DFT results

We ran r²SCAN on a Ge substitutional on Al in AlSb [F-43m] (q = -1, off-site relaxation to a geometry resembling Ge_i + neighboring vacancy) and found that its smallest eigenvalue of the on-site force-constant matrix of Ge is 3.9 eV/Å², its Ge self-force constant in the principal direction of intermediate stiffness is 7.8 eV/Å² and its maximum principal value of the onsite force-constant tensor Φ_ii of the germanium atom is 7.8 eV/Å².